Simulation summary

## Ga2S2Te in Immm
hybrid DFT (HSE06) results
calculated Eg: 0.0 eV

## orthorhombic MnNi5 in Imm2, cell parameters taken from MnPd5
DFT (r2SCAN) results
calculated Eg: 0.0 eV

## rhombohedral MgPb2S5Sn2 in R-3m
DFT (r2SCAN) results
remark: doubtful: the gap is so narrow that the bands may be crossed or inverted
calculated Eg: 0.1 eV

## triclinic C4H5N3Te in P-1
DFT (LDA) results
calculated Eg: 2.5 eV

## BiInSnTe4, atomically thin sheet
DFT (PBEsol) results
calculated Eg: 0.2 eV

## orthorhombic Ge4Na2O9 in Pca21
hybrid DFT (HSE06) results
calculated Eg: 4.5 eV

## C14H16Cu2N8S4 in P-1
HSE06+D3(BJ) results
calculated Eg: 2.2 eV

## tetragonal NbO5Sb in P4/nmm
MS1 results
calculated Eg: 2.5 eV

## orthorhombic CoSiTi in Pnma, +2% uniaxial strain parallel to [100]
vdW-DF3-opt2 results
calculated Eg: 0.0 eV

## tetragonal caesium lead bromide, -2% uniaxial strain parallel to [100]
rSCAN results
calculated Eg: 2.2 eV

## stannic sulfide, atomically thin sheet, biaxial in-plane strain ε = +1%
HSE06@PBE results
calculated Eg: 2.5 eV

## La3S4 in I-43d
hybrid DFT (HSE06) results
calculated Eg: 0.0 eV